With transition-state theory on optB88-vdW//r²SCAN+rVV10 (no better than guessing on published processes), we obtain for the initial uptake of bis(ethylcyclopentadienyl)ruthenium after the inhibitor 1-hexyne (100 Pa; a full layer wherever it stays) on bare Ru(0001) versus methylated amorphous SiO2 (a model of SiOCH), with 2.8 Si-CH3 and 1.4 OH per nm² (precursor pressure at the surface 10 Pa) (remark: r2SCAN+rVV10 missed its lab check on sticking probabilities; first steps on ideal surfaces, not a film's selectivity; one patch of a glass that a learned potential made; the slab may have a lower form; this approach missed its lab check on selectivity; uptake on Ru(0001) is rough; uptake on SiOCH may be too high) a log10[uptake rate on Ru(0001) / uptake rate on SiOCH] at 250 °C of -33.0 and a log10[uptake rate on Ru(0001) / uptake rate on SiOCH] at 350 °C of -28.5.